First-principles data

Task: estimate the HSE06 result for Sb at the Se position in sphalerite zinc selenide (remark: the host's gap may be too narrow; not checked against measurements).
Answer: ε(+/0) − E_v 0.47 eV, E_c − ε(+/0) 1.95 eV, ε(0/−) − E_v 0.98 eV and E_c − ε(0/−) 1.44 eV
In the lab, ZnSe (F-43m) shows a defect level above the valence band of 1.3 eV (for Sb, acceptor).

Q: What does DD-r²SCAN give for a vacancy of Al in wurtzite AlN in P63mc (in its lowest form at each charge) (remark: not checked against measurements)?
A: The ε(2−/3−) − E_v is 3.45 eV, the dε(-2/-3)/dP, referenced to the VBM is 8 meV/GPa and the pressure derivative of the (-2/-3) level depth below the conduction-band minimum is 35 meV/GPa.